| Crystal | Space group | measured | Method | Remark | Formation energy per atom [eV per atom] |
|---|---|---|---|---|---|
| KrCl2 | P42/mnm | - | r2SCAN+rVV10 | - | -0.06 |
| NiAl | P213 | NiAl (Pm-3m): formation enthalpy = -118 kJ/mol, or -0.609 eV/atom (ordered) | DFT-HSE06 | - | -0.69 |
| Zn4HgO5 | I4/m | - | DFT (LDA) | - | -1.47 |
| Na2AlGaSe4 | I-42m | - | SevenNet-l3i5 (machine-learned potential) | - | -0.95 |
| ZrMoS4 | Pm | - | r2SCAN+D3(BJ) | - | -1.24 |
| NaScGeO₄ | No. 82 | - | SCAN+rVV10 | - | -2.53 |
| Y₃ZnAlIn | No. 139 | - | PET-OMat-S (machine-learned potential) | - | -0.44 |
| Zr₂As | No. 129 | - | DFT-HSE06 | - | -1.01 |
| Ta₂Nb₄AsP₅ | No. 8 | - | vdW-DF3-opt2 | doubtful: it includes the strain energy of another functional's geometry | -0.96 |
| CdLa₃O | No. 221 | - | DFT-PBEsol | - | -1.36 |
| LuSbO4 | I41/a | - | DFT-HSE06 | - | -2.38 |
| CuHfAs₂ | No. 166 | - | DFT-r2SCAN | - | -0.36 |
| MgCdGe₂P₄ | No. 82 | - | DFT-r2SCAN | - | -0.29 |
| Ti₅NbC₃ | No. 157 | - | DFT-r2SCAN | - | -0.73 |
| SrNiZn2 | R3m | - | DFT-PBEsol | - | -0.21 |
| Mg5CdTe6 | P31m | - | TPSS | doubtful: it includes the strain energy of another functional's geometry | -0.84 |